DFT results

[LDA] MoReTe4 (P-6m2): D(EF) = 0.629 states/eV per atom, maximum spin magnetic moment on a single atom = 0.000 μ_B